DFT results

| crystal | system | method | remark | mean absolute ⁷¹Ga quadrupolar coupling constant C_Q over 19 sites where that atom is Ga [MHz] | lowest absolute value of e²qQ/h (C_Q) for ⁷¹Ga among 19 such sites occupied by gallium [MHz] | greatest absolute value of e²qQ/h (C_Q) for ⁷¹Ga among 19 such sites occupied by gallium [MHz] | 1σ variability of the ⁷¹Ga QCC magnitude (C_Q) among 19 Ga sites [MHz] |
|---|---|---|---|---|---|---|---|
| amorphous InGaZnO4 quenched at 3 K/ps | metal with a share of the trapped electrons at an O vacancy (charge 0) | r2SCAN meta-GGA | such values missed their lab check; a learned potential made the glass | 21.8 | 10.9 | 48.5 | 8.8 |